Crystal	System	Functional	Mean lattice thermal conductivity κ_L at 300 K (BTE, machine learning potential) [W m-1 K-1]	Phonon thermal conductivity in the direction of highest conductivity at 300 K from Boltzmann transport calculations with an ML potential [W m-1 K-1]	min. principal κ_L (300 K, BTE, MLIP) [W m-1 K-1]	κ_ph anisotropy ratio (max/min, 300 K, MLFF + BTE)	MLIP-BTE average κ_lat at 300 K with no isotope scattering [W m-1 K-1]	Phonon ⟨Γ/ω⟩ at 300 K (MLIP, BTE) [%]
byströmite (MgO6Sb2)	temperature: 300, grain: 100	Boltzmann equation in PET-MAD, on a structure that the potential relaxed and DFT didn't	27.51	30.02	26.25	1.14	27.87	0.70